r2SCAN+rVV10 run on hydroxylated (101) surface of α-cristobalite SiO₂, 4.9 OH nm⁻², all single silanols, reaction O-H* + Ru(EtCp)(dmpd) → O-Ru(EtCp)* + Hdmpd (first ligand exchange; dmpd = 2,4-dimethylpentadienyl), surface cell area 1.63 nm² (remark: this method missed its lab check on barriers) finished: forward reaction barrier from the adsorbed state = 1.08 eV, saddle-point energy relative to the separated reactants = 0.06 eV, backward barrier from the adsorbed products = 0.67 eV, E_a,overall incl. desorption (largest energy increase from any state to a later one) = 2.48 eV
HSE06-D3(BJ)//r2SCAN+rVV10 run on Si(100)-2×1:H, with a single H on every dimer atom, reaction Si-H* + HfCp(NMe2)3 → Si-NMe2* + HfH(C5H5)(NMe2)2 (HfCp(NMe2)3 = (cyclopentadienyl)tris(dimethylamido)hafnium), 1.18 nm² surface unit cell (remark: r2SCAN+rVV10 missed its lab check on barriers; a lower path may exist) finished: transition-state energy relative to the adsorbed state = 1.09 eV, E_TS − E(separated reactants) = 0.28 eV
RPBE//r2SCAN+rVV10 run on H-terminated Si(001)-(2×1) except at the reaction site, reaction SiH2CH3* + H* → SiH2* + CH4(g) (elimination from an adsorbed fragment; the group's CH3 leaves with the other site's H) at the two atoms of one dimer (Ge-SiH2CH3 and Ge-H), surface cell area 2.36 nm² (remark: not checked against measurements) finished: activation energy barrier (E_a) = 2.47 eV
r2SCAN+rVV10 run on a-Si₃N₄ with 4.3 NH₂/nm² and 4.3 NH/nm², etch step (*N)3Si(NH2) + H2O(g) → (*N)3Si(OH) + NH3(g) (H2O replacing NH2), reaction site: Si, initial bonds to N: 1.73, 1.73, 1.79 and 1.79 Å, bond broken: 1.73 Å, cell area: 1.16 nm² (remark: this method missed its lab check on barriers; its edge-sharing tetrahedra may be unusually reactive; one patch of a glass that a learned potential made; one site of one small amorphous model; the surface is metastable, as it has a lower form) finished: ΔE‡ relative to the adsorbed reactants = 1.38 eV, relative TS energy (separated reactants = 0) = 0.61 eV, backward barrier from the surface-bound products = 1.51 eV